First-principles data

r²SCAN run on rock-salt BiPr finished: density = 8.24 g/cm³, energy above competing phases = -254 meV/atom, states at Fermi level = 0.12 per eV per atom
r²SCAN run on CsNb6S8 (P-3) finished: density = 5.54 g/cm³, energy above competing phases = -58 meV/atom, cohesive energy = 5.53 eV/atom, states at Fermi level = 0.14 per eV per atom
r2SCAN-L run on Ca₆Pd₅ (C2/m) finished: density = 4.54 g/cm³, states at Fermi level = 0.34 per eV per atom
r²SCAN run on scheelite-type AsLaO₄ finished: density = 5.77 g/cm³, energy above competing phases = 8 meV/atom, cohesive energy = 5.63 eV/atom
r²SCAN run on B₃₆Sc₁₇Sr (R3̄m) finished: density = 3.71 g/cm³, energy above competing phases = 65 meV/atom, cohesive energy = 6.24 eV/atom, states at Fermi level = 0.27 per eV per atom
r²SCAN run on Al₄₀BiO₉₆Sc₂₃ (C222) finished: density = 4.00 g/cm³, energy above competing phases = 31 meV/atom, cohesive energy = 6.64 eV/atom
r2SCAN+rVV10 run on Sc2GeS (R-3m) finished: density = 4.19 g/cm³, energy above competing phases = 29 meV/atom, cohesive energy = 5.44 eV/atom, states at Fermi level = 0.21 per eV per atom
r²SCAN run on Ba₂O₆OsZn (Fm3̄m) finished: density = 7.85 g/cm³, energy above competing phases = -14 meV/atom, cohesive energy = 5.22 eV/atom, states at Fermi level = 0.54 per eV per atom